Calculated properties

CSi₇ in P4̄3m; PET-OMat-S (machine-learned potential); empirically estimated Vickers hardness: 9.793 GPa; longitudinal sound velocity v_l (polycrystalline): 8.740 km s⁻¹; polycrystalline transverse sound velocity: 5.123 km s⁻¹; θ_D from elastic constants: 651.0 K
MoW₂ in Fmmm, uniaxial strain ∥ [100]: +1.5%; DFT (PBE); longest W–neighbour distance in the first coordination sphere: 2.763 Å; avg. transverse strain ε_T: -0.419 %
AgTiS2 in R3m; DFT (PBE); density of states within about 0.2 eV of the Fermi energy: 0.564 states/eV per atom; mean magnitude of the group velocity on the Fermi surface: 3.387 10⁵ m/s
Nb3SnS8 in R3m; PBE+D3(BJ); formation enthalpy: -0.86 eV atom⁻¹
RhBaSrO₄ in I4mm; revPBE (remark: doubtful); net magnetic moment μ: 0.10 μ_B/atom
BScN₂ in P4̄m2; DFT-LDA; CBM effective mass: 0.66 m_0
D023 MnPd3 in I4/mmm, spins alternating (100) planes; PW91; net magnetic moment μ: 0.00 μ_B/atom
β-lithium aluminium hydride, uniaxial strain ∥ [001]: +2%; LAK (remark: doubtful); CBM effective mass: 0.58 m_0
titanium dibromide, 2D sheet, in the unit cell of ZrBr₂; DFT (r2SCAN); electron affinity (EA): 4.33 eV
lead metagermanate in R32; HSE06@PBE; calculated E_g^dir: 2.027 eV
zincblende SiGe in F4̄3m; HSE06@PBE; calculated E_g^dir: 2.771 eV
AgYSTe in Pmm2, biaxial ε_∥ = +2%, (001) plane; DFT (PBEsol); calculated energy gap: 0.17 eV
SnHfS₂Se₂, 2D sheet; DFT (PBEsol); avg. NN distance r_NN: 2.598 Å; thickness between the outermost atoms: 3.228 Å; a: 3.663 Å; unit-cell parameter b: 6.512 Å; Hf-site bond length averaged over the 6 nearest neighbours: 2.595 Å
zinc-blende InP in F-43m, +3.6% shear strain between [110] and [001]; PET-MAD-S 1.6 (machine-learned potential); frequency of the lowest Γ-point optical mode (negative values denote imaginary frequencies): 288.1 cm-1
Bi₅SbSe₂Te₇ in P3m1; r2SCAN+rVV10; formation enthalpy: -0.28 eV atom⁻¹
Ga₂MnSiO₆ in P6̄m2, in the unit cell of MnGa₂GeO₆; DFT (PBEsol); avg. NN distance r_NN: 1.863 Å; Si-site bond length averaged over the 5 nearest neighbours: 1.793 Å